Calculated properties

Within r2SCAN meta-GGA, Ga2AlPAs2 (space group I-4m2) (at 0.5 GPa) is found to have an average volume per atom of 21.8 Å3/atom.